Q: What does RPBE//r2SCAN+rVV10 give for the reaction H* + H* → H2(g) (recombinative desorption) at two neighbouring top atoms (Ga-H and Ga-H) on H-covered GaN(0001), strained by +1.5% in its plane (3/4 ML H, 1.08 nm² supercell) (remark: not checked against measurements)?
A: The ΔE<sub>rxn</sub> (separated products) is 1.96 eV, the reaction energy with products still adsorbed is 2.01 eV and the desorption energy of the gaseous product is -0.05 eV.

Task: estimate the PBEsol result for the band of the rock of CH3 bonded to N (mixed with the antisymmetric N-C stretch of CH3 bonded to N; the 4th highest in wavenumber of 4 such; one mode per cell) at the reacting site after the step O-H* + O-Hf(C5H5)(NMe2)2* → (O)2Hf(C5H5)(NMe2)* + HNMe2 (earlier: HfCp(NMe2)3 binds at O-H and loses NMe2 as HNMe2) on a-SiO<sub>2</sub> terminated by OH at an areal density of 4.1 nm⁻² (simulation cell of 1.5 nm²) (remark: such values missed their lab check in r2SCAN+rVV10; one small patch, and a learned potential made the glass; the product may have lower forms).
Answer: ν̃_harm 1034 1/cm

Q: What does r2SCAN+rVV10 give for Ni-doped antipolar orthorhombic Pbca ZrO<sub>2</sub> with 3.12% Ni on the cation sites and 1.56% charge-compensating O vacancies on the O sites (unstressed, disorder represented by a single Zr<sub>31</sub>NiO<sub>63</sub> quasirandom cell)?
A: The average Bader charge of Ni is 1.30 e, the average Bader charge of Zr is 2.69 e and the average Bader charge of O is -1.34 e.

Task: estimate the rev-vdW-DF2 result for CH<sub>3</sub>NCCH<sub>2</sub> adsorbed on the Al/Ni termination of NiAl(110).
Answer: change in zero-point vibrational energy (ZPVE) upon adsorption 0.06 eV, Bader charge on the adsorbate (net) -1.31 e, ΔΦ upon adsorption (1 adsorbate per 0.94 nm²) -0.60 eV and ω<sub>max</sub> of the adsorbate (harmonic) 3098 1/cm